Calculations on originally adsorbate-free Si(111) in the (2×2) adatom/rest-atom reconstruction, with 2.6 H nm⁻² added by adsorption (surface unit cell of 1.53 nm²) with r2SCAN+rVV10 (remark: a rebuilt layer, which a real surface needn't reach) yield a nbb,broken per simulation cell of 6. With r2SCAN+rVV10, we obtain for a rearranged form of fluorinated wurtzite ZnO(10-10), with F, after replacing 2.2 O per nm² by 2 F each (1.34 nm² cell) (remark: a rebuilt layer, which a real surface needn't reach) a nbb,broken per simulation cell of 6. With r2SCAN+rVV10, we obtain for S-covered Al(110) at a coverage of 4.4 S atoms/nm², starting from the clean surface (surface unit cell of 0.90 nm²) (remark: a rebuilt layer, which a real surface needn't reach) a nbb,broken per simulation cell of 8. Calculations on a rearranged form of bare C54-TiSi2(001), after adsorbing 11.5 H per nm² (surface unit cell of 1.57 nm²) with r2SCAN+rVV10 (remark: a rebuilt layer, which a real surface needn't reach) yield a nbb,broken per simulation cell of 17. With r2SCAN+rVV10, we obtain for initially bare rutile TiO2(110), after adsorbing 0.9 HBr per nm² (1.15 nm² cell) (remark: sensitive to the slab's thickness) a nbb,broken per simulation cell of 0.0. With r2SCAN+rVV10, we obtain for hydroxylated α-Al₂O₃(0001) (15.3 nm⁻² bridging OH) with 5.1 nm⁻² of the OH exchanged for Cl (surface unit cell of 1.37 nm²) (remark: a rebuilt layer, which a real surface needn't reach) a nbb,broken per simulation cell of 6. With r2SCAN+rVV10, we obtain for H-covered Pt(111) at a coverage of 22.5 H atoms/nm², starting from the clean surface (surface unit cell of 0.80 nm²) (remark: a rebuilt layer, which a real surface needn't reach; r2SCAN+rVV10's magnetism here may be an artefact) a nbb,broken per simulation cell of 8. With r2SCAN+rVV10, we obtain for amorphous HfO2 with 6.7 OH per nm², after adsorbing 5.0 HCl per nm² (1.20 nm² cell) (remark: a rebuilt layer, which a real surface needn't reach; one patch of a glass that a learned potential made) a nbb,broken per simulation cell of 5. With r2SCAN+rVV10, we obtain for N-covered Mo(110) at a coverage of 14.3 N atoms/nm², starting from the clean surface (surface unit cell of 0.84 nm²) (remark: a rebuilt layer, which a real surface needn't reach) a nbb,broken per simulation cell of 8. With r2SCAN+rVV10, we obtain for fluorinated monoclinic ZrO₂ (001) surface with 7.5 F in bridging sites per nm², after 0.9 HF per nm² adsorbed (surface unit cell of 1.07 nm²) a nbb,broken per simulation cell of 0.0. With r2SCAN+rVV10, we obtain for amorphous InGaZnO₄ with 12.0 HCl nm⁻² adsorbed on the clean surface (surface unit cell of 1.16 nm²) (remark: a rebuilt layer, which a real surface needn't reach; one patch of a glass that a learned potential made) a nbb,broken per simulation cell of 20. Calculations on hydroxylated rutile SnO2(110), with 4.7 terminal OH and 4.7 bridging OH per nm², after replacing 4.7 OH per nm² by Cl (surface unit cell of 1.29 nm²) with r2SCAN+rVV10 (remark: sensitive to the slab's thickness) yield a nbb,broken per simulation cell of 0.0. With r2SCAN+rVV10, we obtain for initially clean NiSi(010) (Pnma setting, b the shortest axis) after adsorption of 0.9 F/nm² (surface unit cell of 1.13 nm²) (remark: a rebuilt layer, which a real surface needn't reach; the starting surface has a lower form) a nbb,broken per simulation cell of 4. With r2SCAN+rVV10, we obtain for a rearranged form of bare β-Si3N4(0001), after replacing 2 N by 3 O at 2.0 places per nm² (surface unit cell of 1.50 nm²) (remark: a rebuilt layer, which a real surface needn't reach) a nbb,broken per simulation cell of 5. With r2SCAN+rVV10, we obtain for the clean p(2×2)-reconstructed Ge(100) surface with asymmetric (buckled) dimers after uptake of 12.5 Cl atoms/nm² (surface unit cell of 1.28 nm²) (remark: a rebuilt layer, which a real surface needn't reach) a nbb,broken per simulation cell of 8. Calculations on F-covered Cu(110) at a coverage of 8.4 F atoms/nm², starting from the clean surface (surface unit cell of 0.72 nm²) with r2SCAN+rVV10 yield a nbb,broken per simulation cell of 0.0. Calculations on Cl-adsorbed RuAl(110) (θ = 1.0 Cl/nm², initially adsorbate-free surface) (surface unit cell of 1.00 nm²) with r2SCAN+rVV10 (remark: r2SCAN+rVV10's magnetism here may be an artefact) yield a nbb,broken per simulation cell of 0.0. Calculations on AlN(0001) with every outermost Al singly capped (NH₂:NH₃ = 3:1), following NH₂ → Br ligand exchange at 6.0 nm⁻² (surface unit cell of 1.00 nm²) with r2SCAN+rVV10 (remark: a rebuilt layer, which a real surface needn't reach; the polar slab has an unscreened field) yield a nbb,broken per simulation cell of 3. Calculations on Cl-covered W(110) at a coverage of 10.6 Cl atoms/nm², starting from the clean surface (surface unit cell of 0.85 nm²) with r2SCAN+rVV10 yield a nbb,broken per simulation cell of 0.0. With r2SCAN+rVV10, we obtain for a rearranged form of amorphous SiO2 with free OH, after adsorbing 4.1 HCl per nm² (1.45 nm² cell) (remark: a rebuilt layer, which a real surface needn't reach; one patch of a glass that a learned potential made) a nbb,broken per simulation cell of 11. With r2SCAN+rVV10, we obtain for F-adsorbed TiN(100) (θ = 16.8 F/nm², initially adsorbate-free surface) (surface unit cell of 0.71 nm²) (remark: a rebuilt layer, which a real surface needn't reach; the slab may be too thin) a nbb,broken per simulation cell of 16. With r2SCAN+rVV10, we obtain for Si0.5Ge0.5(100), with OH on each dimer's Si and H on its Ge, on alternate sides of the row, after replacing 0.8 OH per nm² by F (surface unit cell of 1.23 nm²) (remark: one random arrangement of the alloy) a nbb,broken per simulation cell of 0.0. With r2SCAN+rVV10, we obtain for a rearranged form of fluorinated β-Ga2O3(010), with terminal F and bridging F, after replacing 4.4 O per nm² by 2 F each (surface unit cell of 1.37 nm²) (remark: a rebuilt layer, which a real surface needn't reach) a nbb,broken per simulation cell of 5. Calculations on Br-covered Ir(111) at a coverage of 15.7 Br atoms/nm², starting from the clean surface (surface unit cell of 0.76 nm²) with r2SCAN+rVV10 (remark: a rebuilt layer, which a real surface needn't reach) yield a nbb,broken per simulation cell of 17.